When the gas-phase dissociative ionization e⁻ + SiMe3(SH) → SiMe2(SH) + CH3⁺ + 2 e⁻ is calculated with CCSD(T)//ωB97X-D3(BJ) (remark: not checked against measurements), the thermochemical threshold energy at 0 K is 13.68 eV.
We ran rev-vdW-DF2 on the band of the antisymmetric deformation of CH3 bonded to Si (4 modes per cell) at the reacting site before the step O-H* + O-SiMe2(NMe2)* → (O)2SiMe2* + HNMe2 (earlier: SiMe2(NMe2)2 binds at O-H and loses NMe2 as HNMe2) on amorphous SiO₂ with 4.1 OH/nm² (1.5 nm² supercell) (remark: such values missed their lab check in r2SCAN+rVV10; one small patch, and a learned potential made the glass) and found that its harmonic wavenumber (intensity-weighted mean) is 1404 cm-1.
When a Zn atom (bonded to 4 O; 2.68 Å from the defect) at interstitial H (charge +1; as a hydroxyl; nearest metals In at 2.6 Å, Zn at 2.7 Å, In at 2.7 Å, Ga at 2.7 Å and In at 2.8 Å) in amorphous In-Ga-Zn oxide (In:Ga:Zn = 3:1:1) is calculated with r2SCAN meta-GGA (remark: not checked against measurements; a learned potential made the glass; without the cell's charged background, about 0.2 eV higher per unit of positive charge; with the core hole its sign may differ), the initial-state Zn 1s binding-energy shift (relative to its element's mean in the defect-free film) is -0.02 eV and the initial-state Zn 1s binding-energy shift (relative to the same atom without the defect) is 0.13 eV.
When a Ga atom (bonded to 4 O; 3.71 Å from the defect) at an O vacancy holding one H (charge +1; as H on metal; the missing O was bonded to 1 In, 1 Ga and 1 Zn; nearest metals Ga at 1.8 Å, In at 2.3 Å, Zn at 2.6 Å, Ga at 3.3 Å and Zn at 3.5 Å) in a-InGaZnO (In:Ga:Zn = 2:1:1) is calculated with HSE06 on r²SCAN geometries (remark: such values missed their lab check; a learned potential made the glass; the sign means little, as η is near 1), the quadrupole coupling C_Q of ⁷¹Ga is 13.2 MHz.
We ran r2SCAN meta-GGA on a substitutional Ag atom in Rh in No. 225 and found that its Bader charge of Ag is 0.06 e, its magnetic moment of Ag is 0.0 μB, its relaxation volume is 3.2 Å³ and its shortest Ag-Rh distance is 2.73 Å.
We ran ωB97X-D3(BJ) on the gas-phase oxidative addition Ru(chd)(CO)2 + CH4 → RuH(CH3)(chd)(CO)2 (chd: 1,3-cyclohexadiene) (remark: a species has a lower, rearranged form) and found that its C-H distance (broken bond, in the product) is 2.26 Å, its C-H Mayer bond order (broken bond, in the product) is 0.07, its Ru-C distance (new bond in the product) is 2.16 Å, its Ru-C Mayer bond order (new bond in the product) is 0.91, its Ru-H distance (new bond in the product) is 1.61 Å and its Ru-H Mayer bond order (new bond in the product) is 0.74.
When the reaction SiH3CH3(g) → SiH3* + CH3* (dissociative adsorption) at two top atoms that surface each other across a trough (bare Si and bare Si) on otherwise hydrogen-terminated Si(110) surface (surface cell area 1.25 nm²) is calculated with transition-state theory on RPBE//r²SCAN+rVV10 (remark: r2SCAN+rVV10 missed its lab check on barriers), the log10 of the rate of crossing the barrier in s⁻¹ (from the gas at 1 Torr, per free site, 400 °C) is -5.9, the log10 of the rate of crossing the barrier in s⁻¹ (from the gas at 1 Torr, per free site, 600 °C) is -4.1, the log10 of the rate of crossing the barrier in s⁻¹ (from the gas at 1 Torr, per free site, 800 °C) is -2.9 and the log10 of the rate of crossing the barrier in s⁻¹ (from the gas at 1 Torr, per free site, 1000 °C) is -2.1.
We ran PBEsol on r²SCAN geometries on W migration by the vacancy mechanism in ZrN in Fm-3m (on Zr's site, paired with a vacancy of Zr) (remark: the same calculation in r2SCAN missed its lab check) and found that its activation energy of diffusion at a fixed vacancy concentration is 3.93 eV.
We ran r²SCAN on HSE06 geometries on a H interstitial defect paired with N on the O site in rutile GeO₂ in No. 136 (+1 charge state, S = 1/2, symmetry close to Cs) and found that its net spin on all the Ge atoms is -0.03 electrons, its net spin on all the H atoms is 0.00 electrons, its net spin on all the N atoms is 0.87 electrons and its net spin on all the O atoms is 0.15 electrons.
We ran r2SCAN meta-GGA on C on O's site next to interstitial H in α-Al2O3 in R-3c (charge -1, C1 symmetry, local vibrational mode: the highest of 4, mainly a stretch of C-H) and found that its anharmonic fundamental wavenumber (along this mode alone) is 3101 cm-1, its anharmonic first-overtone wavenumber is 6098 cm-1, its anharmonic fundamental wavenumber (with D in place of H) is 2288 cm-1, its anharmonic H/D wavenumber ratio is 1.355 and its anharmonic change of the wavenumber (from the harmonic one) is -3.3 %.
We ran r²SCAN-D4//ωB97X-D3(BJ) on the gas-phase dissociation GeHMeCl → GeMeCl + H (remark: not checked against measurements) and found that its bond dissociation energy at 0 K is 1.96 eV.
We ran optB88-vdW//rev-vdW-DF2 on the reaction CH2CHC* → CHCHC* + H* on Ni/Si-terminated NiSi(111) (remark: the same calculation in rev-vdW-DF2 missed its lab check) and found that its activation barrier from the adsorbed reactant is 1.13 eV.
When a 3-atom Ru cluster on bare TaC(100) (lowest form found, unreacted with the surface) is calculated with DFT (PBEsol) (remark: the same calculation in r2SCAN+rVV10 missed its lab check), the binding energy per atom against isolated adatoms (positive if bound) is 0.69 eV, the energy to detach one atom as an isolated adatom is 1.07 eV, the energy per atom relative to the bulk metal is 1.42 eV and the binding energy per atom against free atoms (positive if bound) is 6.35 eV.
We ran r²SCAN+rVV10 on one Ar atom in borophosphosilicate glass with a 3:2:14 molar ratio of boron to phosphorus to silicon (model composition Si₂₈B₆P₄O₇₅) (at rest in the deepest energy well of a single cell, centered 3.01 Å from the closest atom of the undisturbed matrix, with a closest contact of 3.09 Å between Ar and O) (remark: the glass is a bond-switching model) and found that its harmonic wavenumber of the guest with the glass held still (highest mode) is 90 cm-1, its harmonic wavenumber of the guest with the glass held still (2nd highest mode) is 60 cm-1 and its harmonic wavenumber of the guest with the glass held still (3rd highest mode) is 30 cm-1.
When the gas-phase reaction WO2F → WOF + O is calculated with r²SCAN-D4//PBE0-D3(BJ) (remark: not checked against measurements), the reaction enthalpy at 298 K is 704.0 kJ/mol.
When a Zn atom (bonded to 3 O and 1 H; to 4 O without the defect; 1.74 Å from the defect) at interstitial H (charge -1; as H on metal; nearest metals Ga at 1.7 Å, Zn at 1.7 Å, Ga at 3.0 Å, In at 3.3 Å and Ga at 3.4 Å) in amorphous InGaZnO4 is calculated with r2SCAN meta-GGA (remark: not checked against measurements; a learned potential made the glass; the structure isn't a minimum in HSE06; usually not the lowest form at this charge; without the cell's charged background, about 0.2 eV higher per unit of positive charge; with the core hole its sign may differ), the initial-state Zn 1s binding-energy shift (relative to its element's mean in the defect-free film) is 0.61 eV and the initial-state Zn 1s binding-energy shift (relative to the same atom without the defect) is 0.16 eV.
When an O atom (bonded to 1 In and 3 Zn; 3.55 Å from the defect) at interstitial H (charge +1; as a hydroxyl; nearest metals Zn at 2.4 Å, Zn at 2.6 Å, Zn at 2.9 Å, In at 2.9 Å and In at 3.4 Å) in a-InGaZnO (In:Ga:Zn = 1:1:2) is calculated with LAK on r²SCAN geometries (remark: such values missed their lab check; a learned potential made the glass; the sign means little, as η is near 1), the quadrupole coupling C_Q of ¹⁷O is 1.13 MHz.
We ran HISS on an O vacancy near the interface of monoclinic HfO₂(001) on amorphous SiO₂ (0.7 Å into the monoclinic HfO2 from interface 1, at a site bonded to 2 Hf, Fermi level at the VBM of monoclinic HfO2, against O2 molecules) (remark: one site in one model; not checked against measurements) and found that its formation energy (charge +2) is -3.12 eV, its formation energy (charge +1) is 1.35 eV and its formation energy (charge 0) is 6.50 eV.
When Ge on the Ga site in ZB GaAs (best-case growth conditions for incorporation, μ_Ge = -0.05 eV and μ_Ga = -0.84 eV with the elemental standard states as zero) is calculated with r²SCAN with HSE06 band edges (remark: not checked against measurements), the formation energy with Fermi level at valence band top (charge +1) is -0.33 eV, the formation energy with Fermi level at valence band top (charge -1) is 2.75 eV and the formation energy with Fermi level in mid gap is 0.35 eV.
When the gas-phase dissociative electron attachment e⁻ + MoOCl(NMe2) → MoO(NMe2) + Cl⁻ is calculated with r²SCAN-D4//ωB97X-D3(BJ) (remark: not checked against measurements; a ground state's spin is unsure), the thermochemical threshold energy at 0 K is 0.90 eV.
When the reaction Zr(CH3)* + F* + CH4(g) → Zr(CH3)2* + HF(g) at a top Zr atom (originally bonded to 6 F) on (100) surface of β-ZrF₄ (surface unit cell of 1.54 nm²) is calculated with RPBE//r²SCAN+rVV10 (remark: not checked against measurements), the reaction energy of the ligand's uptake is 2.66 eV.
We ran RPBE on CO adsorbed on Mo(110), with half a layer of O in threefold hollows (2×1) (coverage 0.89 per nm², intact) and found that its shortest bond from adsorbate C to surface Mo is 2.04 Å.
When the reaction in which Cl₂ in water oxidizes the gallium–phosphorus bond of the GaP model cluster Ga(OH)₂(H₂O)-PH₂ (explicit solvation by 3 extra waters, 1 molar etchant, oxidation in more than one elementary step) is calculated with r²SCAN-D4/SMD//B3LYP-D4 (remark: this method missed its lab check; no saddle was found, so a constrained structure stands in for it; includes the metal's uptake of water; the metal may hold too few waters), the Gibbs energy of the first transition state relative to the separated reactants (P-Cl forms and Cl-Cl breaks, 25 °C) is 10.9 kJ/mol and the Gibbs energy of the second transition state relative to the separated reactants (P-Cl forms, 25 °C) is -201.0 kJ/mol.
We ran LAK on r²SCAN geometries on heavily cadmium-doped ZnO (P63mc, 2.78% of the zinc replaced, 1.2×10²¹ dopant atoms/cm³) (non-SOC calculation, ordered array of neutral impurities, host at its undoped r2SCAN lattice constants) (remark: the same calculation in HSE06 missed its lab check) and found that its calculated change in the band gap on doping (between the host-like band edges) is -0.049 eV.